Computed values

HSE06+D3(BJ) gives C4H8N3O4As in P1 (at 0.5 GPa) a theoretical E_g of 4.6 eV.
Stillinger-Weber (force field) gives trigonal Cd₂Hg₂Se₃Te in P3m1, #156 a second-order elastic constant C44 of 19.52 GPa, a ν (Hill average) of 0.310, a longitudinal sound speed in the polycrystalline material of 3.319 km s⁻¹, a transverse wave speed c_T in a polycrystalline solid of 1.741 km s⁻¹ and a Θ_D (elastic) of 187.9 K.
PET-OMAD-S (machine-learned potential) predicts that tetragonal WRu₅Al₄ in P4/mmm, #123 has a second-order elastic constant C44 of 127.2 GPa, a ν (Hill average) of 0.295, a longitudinal sound speed in the polycrystalline material of 6.055 km s⁻¹, a transverse wave speed c_T in a polycrystalline solid of 3.263 km s⁻¹ and a Θ_D (elastic) of 455.8 K.
DFT-HSE06 gives Pt10NiPd in P2/m (remark: doubtful) a formation energy of -0.1 eV/atom.
MACE-MPA-0 (machine-learned potential) predicts that rhombohedral MgMn₄S₃Se₂ in R3m, #160 (remark: not the ground state) has a second-order elastic constant C44 of 9.80 GPa, a ν (Hill average) of 0.371, a longitudinal sound speed in the polycrystalline material of 4.073 km s⁻¹, a transverse wave speed c_T in a polycrystalline solid of 1.845 km s⁻¹ and a Θ_D (elastic) of 213.8 K.
DFT-HSE06 predicts that Na2ScPSe2S2 in P2/m has an average P-site bond length (6 nearest neighbors) of 2.543 Å.
MACE-MPA-0 (machine-learned potential) gives orthorhombic TiRuNi₃Si₃ in Amm2, #38 a formation energy of -0.5 eV/atom.
DFT-r2SCAN predicts that monoclinic Co₇NiGe₄ in C2/m, #12 (remark: doubtful: it includes the strain energy of another functional's geometry) has a formation energy of 0.0 eV/atom.
EV93 gives Na3Mn2BiO6 in C2 (+2.25% biaxial strain in the (001) plane, other dimensions held) (remark: doubtful) a hole effective mass (harmonic mean over directions) of 1.886 m_0.
DFT-PBEsol predicts that rhombohedral ZrMnZn₃Hg in R3m, #160 has a density of states within about 0.2 eV of the Fermi energy of 0.452 states/eV per atom, a spin polarization P close to the Fermi level of -33.10 % and a largest atomic spin magnetic moment of 2.647 μ_B.
r2SCAN+D3(BJ) gives monoclinic CBr₃F₃Ge in C2/m, #12 an effective mass of electrons of 1.78 m_0.
DFT-r2SCAN gives monoclinic Ta₂MoGe₂Si₄ in C2, #5 (at 9 GPa) a first-shell Mo bond distance (max.) of 2.808 Å and a relative change in volume ΔV/V_0 of -4.264 %.
DFT-PBEsol gives cubic perovskite RbCdCl₃ a Hill shear modulus of 14.84 GPa, a Young's modulus (Voigt–Reuss–Hill average) of 39.09 GPa, a second-order elastic constant C11 of 65.70 GPa, a second-order elastic constant C12 of 20.51 GPa, a second-order elastic constant C44 of 11.13 GPa and a ν (Hill average) of 0.317.
DFT-r2SCAN gives monoclinic MgVF₆ in C2/m, #12 (+2% (100) biaxial strain) a magnetic moment of 0.1 μB/atom.
DFT-PBEsol predicts that Fe6AlGaSi4 in P6/mmm has a magnetic moment of 0.7 μB/atom.
LAK gives LuScSi in I4/mmm (-3% biaxial strain in the (001) plane, other dimensions held) a density of states within about 0.2 eV of the Fermi energy of 0.923 states/eV per atom.
HSE06+D3 gives hexagonal SbSeCl in P6₃mc, #186 a theoretical smallest direct gap of 1.618 eV, a Hill shear modulus of 10.99 GPa, a Young's modulus (Voigt–Reuss–Hill average) of 27.70 GPa, a second-order elastic constant C11 of 62.51 GPa, a second-order elastic constant C12 of 21.04 GPa and a second-order elastic constant C13 of 6.97 GPa.
r2SCAN+rVV10 predicts that CrBi3Se6S2 in C2/m has an average Bi-site bond length (6 nearest neighbors) of 2.860 Å.
rev-vdW-DF2 predicts that orthorhombic Mo₂VReTe₈ in Imm2, #44 (+1% (010) biaxial strain) has a mean atomic volume of 25 Å3/atom.
DFT-PBEsol predicts that orthorhombic CrAg₂ in Cmcm, #63 (remark: not the ground state) has a mean atomic volume of 16 Å3/atom.
GW (G0W0 from PBEsol) predicts that Mg2PbZnTe4 in Pm has a theoretical E_g of 1.2 eV.
BEEF-vdW gives TaW2Rh in Fm-3m (remark: without LO-TO splitting) a highest phonon wavenumber at q = 0 (without LO–TO splitting) of 185 cm-1.
PBEsol+DMFT predicts that Mg4IrNiIn2 in P-6m2 has a largest long-lived d-shell local moment in the paramagnetic state of 0.056 μ_B, a largest instantaneous d-electron local moment of 0.913 μ_B and a quasiparticle mass renormalisation of 1.065.
PET-OMat-S (machine-learned potential) predicts that monoclinic PdCu₄Ag₂In₂ in C2/m, #12 has a bulk modulus B of 104 GPa.